First-principles data

C13H13NO2 (P21)
functional: r2SCAN+rVV10
average QTAIM atomic volume of C: 10.2 Å³
average QTAIM atomic volume of H: 6.0 Å³
average QTAIM atomic volume of O: 14.3 Å³
average QTAIM atomic volume of N: 16.8 Å³